Simulation summary

crystal & functional & remark & zero-point vibrational energy (ZPVE) correction at the penetration transition state, referenced to the free gas [eV] \\
\hline
one H$_{2}$S molecule on a freestanding h-BN monolayer with one hydrogen-passivated nanopore (a six-atom hexagon removed, 6 rim atoms, one H per rim atom) & r2SCAN+rVV10 & - & 0.096 \\
one He atom on free-standing monolayer 1T-HfS2 with one S vacancy in the upper face & r2SCAN+rVV10 & - & 0.086 \\
one Ne atom on free-standing pristine hexagonal bilayer SiO2 & r2SCAN+rVV10 & - & 0.026 \\
one Ar atom on free-standing graphene with a six-atom hole (one ring) whose 6 rim atoms each carry one H & r2SCAN+rVV10 & - & 0.032 \\
one Ne atom on free-standing pristine monolayer 1T-HfS2 & r2SCAN+rVV10 & bonds of the sheet break open; may not be converged & 0.037 \\
one H2 molecule on free-standing graphene with a 21.8° tilt boundary of pentagons and heptagons & r2SCAN+rVV10 & - & 0.443 \\
one Ne atom on free-standing pristine monolayer h-BN & r2SCAN+rVV10 & bonds of the sheet break open & 0.063 \\
one He atom on free-standing monolayer h-BN with a triangular nine-atom hole (six B and three N) whose 9 rim atoms each carry one H & r2SCAN+rVV10 & - & 0.014 \\
Kr/graphene (one Kr atom, pristine free-standing sheet) & r2SCAN+rVV10 & bonds of the sheet break open & 0.031 \\
one HF molecule on free-standing pristine hexagonal bilayer SiO2 & r2SCAN+rVV10 & - & 0.078 \\
one He atom on free-standing graphene with a 21.8° tilt boundary of pentagons and heptagons & r2SCAN+rVV10 & - & 0.185 \\
individual Xe atom on a suspended, defect-free hexagonal bilayer SiO$_{2}$ membrane & r2SCAN+rVV10 & - & 0.022 \\
He/1H-TaS$_{2}$ (one He atom, pristine free-standing monolayer) & rev-vdW-DF2 & - & 0.087 \\
one Ne atom on free-standing graphene with a ten-atom hole (two fused rings) whose 8 rim atoms each carry one H & r2SCAN+rVV10 & - & 0.010 \\